First-principles data

PBEsol gives a neutral Si interstitial (Si_{i}) in C2SiW (P6_3mc) (32-atom cell) a mean density of states in a window of roughly ±0.4 eV centred on EF of 0.377 states/eV per atom. PBE predicts that Hf replacing W (Hf_{W}) in N2TaW (Pmm2) (under +1% of biaxial strain in the (010) plane ({11-20} on the underlying hexagonal axes), 12.5% Hf) has a mean density of states in a window of roughly ±0.4 eV centred on EF of 0.349 states/eV per atom. PBE predicts that the (11-20) surface of NiAs-type NiTe (P63/mmc) (6.0 Å film) has a mean density of states in a window of roughly ±0.4 eV centred on EF of 0.764 states/eV per atom. PBE gives As replacing Ge (As_{Ge}) (site 2 of 5) in ordered Sn0.125Ge0.875 (Amm2) (14.3% As) a mean density of states in a window of roughly ±0.4 eV centred on EF of 0.251 states/eV per atom. PBE+D3(BJ) predicts that Bi replacing Te (Bi_{Te}) in S2SeSn2Te (P3m1) (under -2% of biaxial strain in the (0001) plane (on the ordered crystal's own axes), 1 in 4) has a mean density of states in a window of roughly ±0.4 eV centred on EF of 0.296 states/eV per atom. r²SCAN+rVV10 predicts that Cd substituting for In (next to 3 N) in In3GaN3As (Pm) (16.7% Cd) has a mean density of states in a window of roughly ±0.4 eV centred on EF of 0.086 states/eV per atom. PBE gives CSnTeZn (R3m) a mean density of states in a window of roughly ±0.4 eV centred on EF of 0.117 states/eV per atom. PBEsol predicts that AsIn3P2 (I4/mmm) has a mean density of states in a window of roughly ±0.4 eV centred on EF of 0.481 states/eV per atom. r2SCAN gives a neutral N vacancy (V_{N}) (next to 4 Mo and 2 Ti) in MoN2Ti (C2/m) (32-atom cell) a mean density of states in a window of roughly ±0.4 eV centred on EF of 0.395 states/eV per atom. LDA predicts that neutral interstitial C (C_{i}) in N5Ti8 (P-4m2) (26-atom cell) has a mean density of states in a window of roughly ±0.4 eV centred on EF of 0.551 states/eV per atom. LDA predicts that a neutral Hf vacancy (V_{Hf}) in HfSe3TeZr (P3m1) (24-atom cell) has a mean density of states in a window of roughly ±0.4 eV centred on EF of 0.280 states/eV per atom. PBEsol predicts that In replacing Ag (In_{Ag}) in Ag2Na (P6/mmm) (1 in 18) has a mean density of states in a window of roughly ±0.4 eV centred on EF of 0.269 states/eV per atom. r2SCAN gives ordered AuAl0.5Ga1.5 (Pn-3m) a mean density of states in a window of roughly ±0.4 eV centred on EF of 0.296 states/eV per atom and an E_mix (ref. AuAl2 and AuGa2, both Fm-3m) of 11.01 meV/atom. PBE predicts that S replacing O (S_{O}) in MgO6ReSr2 (Fm-3m) (1 in 24) has a mean density of states in a window of roughly ±0.4 eV centred on EF of 0.302 states/eV per atom, a near-EF spin polarization of 59.45 %, a total spin moment per cell of 3.907 Bohr magnetons and a highest spin magnetic moment among all atomic sites of 0.504 Bohr magnetons. PBE gives W (Im-3m) a mean density of states in a window of roughly ±0.4 eV centred on EF of 0.484 states/eV per atom, a Voigt–Reuss–Hill shear modulus of 147.5 GPa, an aggregate Young's modulus Y (VRH) of 380.9 GPa, an elastic tensor component C11 of 512.0 GPa, an elastic tensor component C12 of 199.3 GPa and an elastic tensor component C44 of 142.0 GPa. In the lab, it shows a shear modulus of 150 GPa (approximate), a Young's modulus of 407 GPa (wire), a C11 of 515 GPa (bcc, 298 K), a C12 of 198 GPa (cubic, single crystal, 293 K) and a C44 of 153 GPa (single crystal). LDA predicts that Hf replacing Ti (Hf_{Ti}) in SiTi (Cmmm) (1 in 16) has a mean density of states in a window of roughly ±0.4 eV centred on EF of 0.590 states/eV per atom. optB86b-vdW gives Al substituting for Rh in RhO2 (P42/mnm) (1 in 8) a mean density of states in a window of roughly ±0.4 eV centred on EF of 0.534 states/eV per atom. PBEsol gives Hf substituting for Sc in B2 ScRu (Pm-3m) (1 in 16) a mean density of states in a window of roughly ±0.4 eV centred on EF of 0.819 states/eV per atom. PBE predicts that a neutral Si vacancy (V_{Si}) (site 1 of 4) in CGeSi2 (P3m1) (32-atom cell) has a mean density of states in a window of roughly ±0.4 eV centred on EF of 0.189 states/eV per atom. WC predicts that Na (Im-3m) has a mean density of states in a window of roughly ±0.4 eV centred on EF of 0.466 states/eV per atom. PBE gives As6PbSn2Zn3 (P-4m2) a mean density of states in a window of roughly ±0.4 eV centred on EF of 0.082 states/eV per atom. PBEsol predicts that Ni replacing Ir (Ni_{Ir}) in IrSiTa (Pnma) (1 in 8) has a mean density of states in a window of roughly ±0.4 eV centred on EF of 0.348 states/eV per atom. TPSS predicts that Nb replacing Ti (Nb_{Ti}) (14-fold site) in ordered TiGe0.5Si1.5 (P2/c) (8.33% Nb) has a mean density of states in a window of roughly ±0.4 eV centred on EF of 0.341 states/eV per atom. r2SCAN gives GdP2Pd2 (I4/mmm) a mean density of states in a window of roughly ±0.4 eV centred on EF of 0.285 states/eV per atom, a near-EF spin polarization of -3.78 % and a highest spin magnetic moment among all atomic sites of 7.034 Bohr magnetons. LDA gives CrMo2N3 (P-6m2) a mean density of states in a window of roughly ±0.4 eV centred on EF of 0.642 states/eV per atom. r2SCAN predicts that delta-MoN (P63mc) has a mean density of states in a window of roughly ±0.4 eV centred on EF of 0.379 states/eV per atom. PBEsol predicts that Ag replacing Pt (Ag_{Pt}) in GeNiPtSi (Pmn2_1) (1 in 8) has a mean density of states in a window of roughly ±0.4 eV centred on EF of 0.311 states/eV per atom. LDA predicts that a neutral Ge vacancy in diamond-cubic Ge (Fd-3m) (32-atom cell) has a mean density of states in a window of roughly ±0.4 eV centred on EF of 0.212 states/eV per atom. PBEsol gives vanadium replacing Ta in MoN4TaW2 (P-3m1) (1 in 4) a mean density of states in a window of roughly ±0.4 eV centred on EF of 0.434 states/eV per atom. PBE gives Al8Nb2Ti (C2/m) a mean density of states in a window of roughly ±0.4 eV centred on EF of 0.465 states/eV per atom and an E_mix (ref. Nb3Al8 and Ti3Al8, both C2/m) of 4.083 meV/atom. r2SCAN gives GeHfSi3Ti (Cm) a mean density of states in a window of roughly ±0.4 eV centred on EF of 0.273 states/eV per atom. GFN1-xTB (tight binding) predicts that a neutral W vacancy (V_{W}) in a sheet of NbS3SeW (36-atom cell) has a mean density of states in a window of roughly ±0.4 eV centred on EF of 0.544 states/eV per atom.